{"formula": "Co1 F6 Fe1", "sg": "P1̄, triclinic", "xc": "r2SCAN+U", "cobalt 3d occupation number per atom": 6.6, "centroid of the occupied Co 3d PDOS (E_VBM = 0) [eV]": -4.38, "iron 3d occupation number per atom": 5.5, "centroid of the occupied Fe 3d PDOS (E_VBM = 0) [eV]": -5.09, "fluorine 2p occupation number per atom": 5.7, "centroid of the occupied F 2p PDOS (E_VBM = 0) [eV]": -2.32}
{"formula": "Ba6 S1 Te5", "sg": "C2/m, monoclinic", "xc": "r2SCAN+rVV10", "elastic constant C46 [GPa]": 10.9}